First-principles data

[r2SCAN molecular dynamics] initially bare Si(100), with buckled dimers (p(2×2)), then modified (added HBr: 5.1 per nm²), recoil ejection of H from the surface, kick along the outward normal to the H atom, which has 1 H-Si bond to the surface and lies 1.07 Å below the highest atom, 1.18 nm² cell at 0 K, one trajectory after a recoil of 3.932 eV: F_restoring on H at t = 84.98 fs = 0.00 eV/Å, F_restoring on H at t = 96.96 fs = 0.02 eV/Å